Simulation summary

Compound	Space group	Method	Result
rhombohedral CaPbTe$_2$	R$\bar{3}$m	r2SCAN	separation ΔE between the top valence band and the next lower band at the hole band edge 0.67 eV
orthorhombic In$_2$SnO$_5$	Cmcm	a calculation of effective masses (r2SCAN on HSE06's structure, without spin-orbit coupling)	separation ΔE between the top valence band and the next lower band at the hole band edge 0.17 eV
trigonal Li$_2$SrSiO$_4$	P3$_1$21	a calculation of effective masses (r2SCAN on HSE06's structure, without spin-orbit coupling)	separation ΔE between the top valence band and the next lower band at the hole band edge 0.12 eV
Ca3Al3N5	P-1	a calculation of effective masses (r2SCAN on HSE06's structure, without spin-orbit coupling)	separation ΔE between the top valence band and the next lower band at the hole band edge 0.38 eV
monoclinic LiTl$_3$O$_2$	C2/m	r2SCAN	separation ΔE between the top valence band and the next lower band at the hole band edge 0.60 eV
orthorhombic SrCaPb	Pnma	r2SCAN	separation ΔE between the top valence band and the next lower band at the hole band edge 0.43 eV
hexagonal NaNd$_3$GeS$_7$	P6$_3$	a calculation of effective masses (r2SCAN on HSE06's structure, without spin-orbit coupling)	separation ΔE between the top valence band and the next lower band at the hole band edge 0.03 eV
tetragonal Sr$_4$Ti$_3$O$_{10}$	I4/mmm	r2SCAN	separation ΔE between the top valence band and the next lower band at the hole band edge 0.02 eV; closest approach in energy of the top valence band to the next lower band around the VBM 0.00 eV; absolute VBM offset between spin channels 0.00 eV